DFT results

We ran r2SCAN with HSE06 band edges on O$_{i}$ in trigonal Mg$_{4}$Sb$_{2}$O$_{9}$ in No. 165 and found that its number of singly occupied orbitals in the +2 charge state is 2, its number of singly occupied orbitals in the +1 charge state is 1, its number of singly occupied orbitals in the 0 charge state is 0.00 and its number of singly occupied orbitals in the -2 charge state is 0.00.
We ran r2SCAN with HSE06 band edges on Li on Ca's site in SrCa5O6 in C2/m (site 4h at 0 0.17 0.5) (remark: further charges may be stable) and found that its zero-phonon line for electron capture in charge state 0 is 4.27 eV, its Franck–Condon relaxation energy on electron trapping by the 0 charge state is 1.05 eV, its ⟨ħω⟩ (e⁻ capture, initial q = 0) is 46 meV, its lower bound on the HR factor for electron capture at charge 0 is 23.0, its classical electron capture barrier ΔE$_{b}$ (initial charge 0) is 2.48 eV and its peak photon energy emitted if electron capture by the 0 charge state is radiative is 3.22 eV.